DFT results

* MgPd₂Ag₆(001) (#12), film 6.0 angstroms in thickness: DFT-r2SCAN density of states within about 0.2 eV of the Fermi level 0.322 states/eV per atom
* PdZn₅(110) (#38), film 3.5 angstroms in thickness: rev-vdW-DF2 work function 4.48 eV
* ZrSnO₄(100) (#119), film 9.9 angstroms in thickness: r2SCAN+D3(BJ)-ATM calculated smallest direct gap 3.097 eV
* Fe₅Ge₃ (#229): DFT-r2SCAN density of states within about 0.4 eV of the Fermi level 0.820 states/eV per atom, spin polarisation near the Fermi level -51.42 %, largest spin moment on one atom 2.814 μB; vs experiment: Fe5Ge3 (B8_2, P63/mmc): ordered moment = 1.3 μB (for Fe, 0 K, 2a site)
* Ru₂B₃ (#194), Y-for-Ru substitution (YRu), 25% Y-doped: DFT-HSE06 density of states within about 0.4 eV of the Fermi level 0.167 states/eV per atom
* HfRh₆Si₄ (#187): DFT (LDA) density of states within about 0.4 eV of the Fermi level 0.411 states/eV per atom
* Sc₃AgIn₂(101̄0) (#164), film 12.8 angstroms in thickness: r2SCAN+rVV10 density of states within about 0.2 eV of the Fermi level 0.793 states/eV per atom
* Sr2Ag2TeSBr2 (Imma): DFT-HSE06 formation energy -1.33 eV/atom
* Mo₆PtGa (#200), neutral Ga vacancy (VGa), 32-site supercell: AM05 density of states within about 0.4 eV of the Fermi level 0.819 states/eV per atom
* Sc₄TiN₄(100) (#87), film 7.0 angstroms in thickness: HISS (remark: doubtful: it includes the strain energy of another functional's geometry) surface energy 1.99 J/m2
* Au5GaSn4 (P1), neutral Sn-on-Au antisite (site 5 of 5), 30-atom cell: r2SCAN-L density of states within about 0.4 eV of the Fermi level 0.397 states/eV per atom
* BaAl₄Se₇ (#7), neutral Al vacancy (VAl) (site 1 of 4), 24-site supercell: DD-r2SCANH calculated gap between filled and empty levels 1.522 eV, net spin moment of the cell 1 μB, largest spin moment on one atom 0.449 μB